Calculated properties

Ir(111) with no preadsorbed species, gain peak (mostly the C-H stretch of CH bonded to two C and Ir; the lower in wavenumber of 2 such) in the infrared difference spectrum (after less before, reacting groups only, field normal to the surface, 20 cm-1 line width) of the step RuCp2 → Ru(C5H5)* + C5H5*, cell covering 1.0 square nanometres / r2SCAN+rVV10 (remark: not checked against measurements; the product may have lower forms) / IR intensity gain per cell, expressed as a single line of equal peak height: 1.0 km/mol
gaseous RhBr4, name: rhodium tetrabromide / binary-encounter-Bethe (BEB) theory on G0W0 levels//ωB97X-D3(BJ) (remark: not checked against measurements) / peak electron-impact total ionization cross section (TICS): 22.6 Å² / energy of the electron-impact ionisation cross-section maximum: 64 eV
amorphous HfO2 with 6.7 F per nm², C atom (bonded to H and 2 C) of intact adsorbed hexafluoroacetylacetone (enol), coverage 0.84 per nm² / HSE06 ΔSCF on r2SCAN+rVV10 geometries (remark: its lab check passed, but had no case like this; one small patch, and a learned potential made the glass; the surface is metastable, as it has a lower form; a bond of the surface opens) / EB(C 1s) (adsorbate-free surface E_vac = 0, calibrated to one experimental line): 290.56 eV
free-standing (001) slab of monoclinic (P21/c) ZrO₂ with 6 cation layers, 2×1, bare, 1 Ti for Zr per cell (54 Å²), dopants in the middle layers of the film / r2SCAN on r2SCAN+rVV10 geometries (remark: not checked against measurements) / solution energy with chemical potentials set by rutile TiO₂ and m-ZrO₂: 0.254 eV per Ti / absolute value of the change in the vacuum potential jump on dopant incorporation: 0.06 eV
the gas-phase abstraction Al(C2H5)3 + CF3 → Al(CH3CH)(C2H5)2 + CHF3 / PW6B95-D3(BJ)//ωB97X-D3(BJ) / ΔH_rxn at 298 K: -54.2 kJ mol⁻¹
monoclinic (P21/c) HfO2 with Ca on 6.25% of the cation sites and compensating vacancies on 3.12% of the O sites, clamped to the polar phase's (001) plane at 0% biaxial strain, in its own lowest orientation, one quasi-random Hf30Ca2O62 cell / r2SCAN+rVV10 (remark: not checked against measurements) / energy difference from the polar Pca2_1 film, E − E_film(Pca2_1): -16.7 meV per formula unit
Si(100)-(2×1), with one H on each dimer atom, band of the antisymmetric deformation of CH3 bonded to C (12 modes per cell) at the reacting site after the step Si-H* + Mo(NtBu)2(NMe2)2 → Si-Mo(NtBu)2(NMe2)* + HNMe2, 1.2 nm² cell / r2SCAN+rVV10 (remark: the product may have lower forms) / lowest harmonic frequency in the band: 1450 cm^-1 / maximum harmonic wavenumber among the band's modes: 1499 cm^-1 / harmonic frequency ω seen with the IR field perpendicular to the surface plane: 1483 cm^-1 / ω_harm (E ∥ surface): 1478 cm^-1
reaction Al(N(CH3)2)2(CH3O)* → Al(N(CH3)2)2* + CH3O* on Al-terminated D023-ZrAl3(110) / RPBE//rev-vdW-DF2 (remark: this method puts whole depositions too far uphill) / ΔEr (each adsorbed species calculated separately): -0.09 eV